{"formula": "Ta2Ti3NbMo10", "sg": "Amm2", "xc": "r2SCAN", "mean atomic volume [A^3/atom]": 16}